r2SCAN with spin–orbit coupling gives silver hexafluorotantalate (space group P4_2/mcm, #132) a valence spin splitting of 0.00 meV, a valence spin splitting coefficient α of 0.00 eV Å, a conduction spin splitting of 0.00 meV and a conduction spin splitting coefficient α of 0.00 eV Å.
DFT-r2SCAN gives MgRuO4 (magnesium ruthenium oxide) (space group Pnc2, #30) a log moment slope with log volume of 0.76 and a hydrostatic bulk modulus of 156 GPa.
r2SCAN shifted to the HSE06 gap gives LaGaO3 (space group Imma) a refractive index at long wavelengths of 2.07, an electronic permittivity of 4.28, a refractive index at 589 nm of 2.11, a birefringence at long wavelengths of 0.042, a birefringence at 589 nm of 0.045 and a Abbe number of 42.
DFT-HSE06 gives C14H12CdN8S2 (space group P-1, #2) a calculated least direct gap of 3.22 eV and a calculated band gap with spin-orbit coupling of 3.01 eV.
DFT-r2SCAN predicts that KThO(AsO4) (space group C2/c, #15) has a calculated least direct gap with spin-orbit coupling of 3.41 eV.
DFT-r2SCAN predicts that CuCo2Cr6Se12 (copper cobalt chromium selenide) (space group C2/m, #12) has a mean Bader basin volume (Cu) of 11.9 Å³, a mean Bader basin volume (Co) of 11.4 Å³, a mean Bader basin volume (Cr) of 10.5 Å³ and a mean Bader basin volume (Se) of 25.3 Å³.
DFT-r2SCAN gives K3NiO2 (potassium nickel oxide) (space group P4_2/mnm, #136) a mean spins with what they induce (Ni) of 1 μB.
DFT-r2SCAN gives K2Li2HfSe4 (space group C2/m) a volume of 24 Å³/atom.
DFT-r2SCAN predicts that AgRhS2 (silver rhodium sulfide) (space group R-3m, #166) has a distance to the next valence band of 0.02 eV.
r2SCAN+rVV10 gives Ba3Ce2UP6 (space group C2/m) a mean Bader basin volume (Ba) of 27.8 Å³, a mean Bader basin volume (Ce) of 21.0 Å³, a mean Bader basin volume (U) of 20.7 Å³ and a mean Bader basin volume (P) of 32.9 Å³.
DFT-r2SCAN gives CaIn2GaSn (space group Cmcm) a states at Fermi level with spin-orbit coupling of 0.40 per eV per atom.
DFT-r2SCAN predicts that the La-Rh-Au compound La3Rh7Au2 (space group R-3m, #166) has an energy of formation of -0.6 eV/atom.